{"formula": "PtSn4", "sg": "Ccce", "case": "+1% uniaxial strain along [100]", "xc": "PET-OMat-S (machine-learned potential)", "ΔE vs. the undeformed cell [meV per atom]": 0.526, "uniaxial normal stress (compression negative) [GPa]": 0.725}
{"formula": "Ga2Al4P3Sb3", "sg": "P-4m2", "case": "-1.2% biaxial strain in the (001) plane", "xc": "MACE-MPA-0 (machine-learned potential)", "ΔE vs. the undeformed cell [meV per atom]": 2.055, "⟨σ∥⟩ (tension positive) [GPa]": -1.111}
{"formula": "HfZr3Mo2Si4", "sg": "Amm2", "case": "-2% biaxial strain in the (001) plane", "xc": "r2SCAN meta-GGA", "ΔE vs. the undeformed cell [meV per atom]": 15.15, "⟨σ∥⟩ (tension positive) [GPa]": -7.335}
{"formula": "tetragonal zircon BiVO4", "sg": "I41/amd", "case": "-1.2% biaxial strain in the (001) plane", "xc": "PET-OMat-S (machine-learned potential)", "ΔE vs. the undeformed cell [meV per atom]": 2.487, "⟨σ∥⟩ (tension positive) [GPa]": -2.294}